- Ba3SnO4, two-dimensional crystal: LAK (remark: doubtful) E_vac − E_VBM 3.69 eV
- PtSe2, two-dimensional crystal: DFT-r2SCAN E_vac − E_VBM 5.99 eV
- GeSb2SeTe3, two-dimensional crystal: DFT (LDA) (remark: doubtful) E_vac − E_VBM 4.74 eV
- SnS2, two-dimensional crystal, +3% biaxial strain in its plane: DFT-PBEsol E_vac − E_VBM 7.02 eV
- WO2, sheet: DFT-r2SCAN E_vac − E_VBM 6.55 eV
- ordered InSe0.5S0.5, two-dimensional crystal, +4% uniaxial strain in its plane, at right angles to a shortest lattice vector, other dimensions held: PBE0@PBE E_vac − E_VBM 6.86 eV
- CdI2, two-dimensional crystal: DFT-r2SCAN E_vac − E_VBM 6.70 eV
- Bi2S3, two-dimensional crystal, +6% uniaxial strain along a shortest lattice vector, other dimensions held: DFT (LDA) E_vac − E_VBM 6.48 eV
- In4Se3S, sheet, +1.6% biaxial strain in its plane: DFT-PBEsol (remark: doubtful) E_vac − E_VBM 5.87 eV
- WMoS4, sheet, -2% uniaxial strain along a shortest lattice vector: DFT-PBEsol E_vac − E_VBM 5.78 eV
- InGaSSe, two-dimensional crystal, +0.75% biaxial strain in its plane: HSE06@PBE E_vac − E_VBM 6.39 eV
- InGaSe2, sheet, +4% biaxial strain in its plane: DFT (LDA) (remark: doubtful) E_vac − E_VBM 5.90 eV
- PbFI, two-dimensional crystal, -1.5% biaxial strain in its plane: DFT-HSE06 E_vac − E_VBM 7.13 eV
- Sb8Se6Te5S, two-dimensional crystal: DFT-PBE (remark: doubtful) E_vac − E_VBM 4.46 eV
- ordered GeS0.5Se0.5, two-dimensional crystal, +1% biaxial strain in its plane: DFT-HSE06 E_vac − E_VBM 4.72 eV
- SnGeSeTe, two-dimensional crystal: WC (remark: doubtful) E_vac − E_VBM 4.74 eV
- ordered WS1.5Se0.5, two-dimensional crystal, +1.5% uniaxial strain along a shortest lattice vector, other dimensions held: PW91 (remark: doubtful) E_vac − E_VBM 5.44 eV
- WSeTe, two-dimensional crystal: DFT-r2SCAN (remark: doubtful) E_vac − E_VBM 5.50 eV
- CrSBr, two-dimensional crystal, -2.4% uniaxial strain in its plane, at right angles to a shortest lattice vector: DFT-PBE E_vac − E_VBM 5.80 eV
- ordered W0.5Mo0.5Te2, two-dimensional crystal: DFT-PBE E_vac − E_VBM 4.79 eV
- SiV2MoO10, sheet, +1.5% uniaxial strain in its plane, at right angles to a shortest lattice vector: DFT (LDA) E_vac − E_VBM 8.50 eV
- BiSb3Se6, two-dimensional crystal: DFT-PBEsol E_vac − E_VBM 5.49 eV
- GaTe, two-dimensional crystal, -0.5% biaxial strain in its plane: PBE0@PBE E_vac − E_VBM 5.57 eV
- W2Se3Te, sheet, +3% uniaxial strain in its plane, at right angles to a shortest lattice vector: HSE06@PBE (remark: doubtful) E_vac − E_VBM 5.35 eV